DFT results

optB86b-vdW on r2SCAN geometries gives vacancy-assisted Sn migration in AlTi$_{2}$C [P6$_{3}$/mmc, #194] (replacing aluminum, with an aluminum-site vacancy as its partner) (remark: not checked against measurements) a solute–vacancy binding enthalpy at 0 K (positive when the pair is bound) of 0.13 eV.

optB86b-vdW on r2SCAN geometries predicts that vacancy-assisted Ge migration in TaN [P$\bar{6}$m2, #187] (replacing nitrogen, with a nitrogen-site vacancy as its partner) (remark: not checked against measurements; may not be converged with the cell's size) has a solute–vacancy binding enthalpy at 0 K (positive when the pair is bound) of 0.50 eV.

optB86b-vdW on r2SCAN geometries gives vacancy-assisted Ir migration in NbSi$_{2}$ [P6$_{2}$22, #180] (replacing silicon, with a silicon-site vacancy as its partner) (remark: not checked against measurements) a solute–vacancy binding enthalpy at 0 K (positive when the pair is bound) of 0.62 eV.

optB86b-vdW on r2SCAN geometries predicts that Ga migration by the vacancy mechanism in ScAl [Pm-3m] (starting from Ga on Sc's site and a vacancy of Sc, whose lowest pair has Ga moved to Al's site) (remark: not checked against measurements; the host rearranges differently round the pair and the lone vacancy) has a solute–vacancy binding enthalpy at 0 K (positive when the pair is bound) of 0.37 eV.

PBEsol on r2SCAN geometries predicts that vacancy-assisted Pd migration in Al$_{3}$Ru$_{2}$ [I4/mmm, #139] (starting from Pd_Al + V_Al, lowest-energy pair with Pd moved to the Ru site) (remark: not checked against measurements; the host rearranges differently round the pair and the lone vacancy) has a solute–vacancy binding enthalpy at 0 K (positive when the pair is bound) of 0.54 eV.

DFT-r2SCAN predicts that La migration by the vacancy mechanism in Ni3Si [Pm-3m] (on Ni's site, paired with a vacancy of Ni) (remark: not checked against measurements; the host rearranges differently round the pair and the lone vacancy; in the lowest pair an atom of Si has filled the Ni vacancy and left its own site empty) has a solute–vacancy binding enthalpy at 0 K (positive when the pair is bound) of 2.56 eV.